DFT results

[r²SCAN] Si(001) with a nitrided SiO2 layer, Si dangling bond (backed by three Si, a centre of the Pb family) near the interface, 1.0 Å into the Si from interface 1, total charge 0, reaction: Si• + H2 → Si-H + H (remark: one path at one site in one model; the released atom ends up bonded, not free; the same calculation in HSE06 missed its lab check): IS energy referenced to the separated reactants, neutral dangling bond and gas-phase H2 = 0.78 eV, E_TS − E(DB⁰) − E(H2, gas) = 1.01 eV, final-state energy on the reaction path, measured from the unreacted neutral dangling bond and isolated H2 = 0.75 eV, reaction energy for infinitely separated reactants and products = 1.44 eV